DFT-PBEsol gives the band of the O-H stretch of OH bonded to Si (one mode per cell) at the reacting site after the step O-H* + RuCpEt(CO)2 → O-Ru(C5H5)(CO)2* + C2H6 on alpha-cristobalite SiO<sub>2</sub> (101) surface carrying 4.9 × 10¹⁴ single silanols/cm² (lateral cell size 1.6 nm²) (remark: not checked against measurements; the product may have lower forms) an IR intensity per cell with the field normal to the surface of 4.3 km/mol.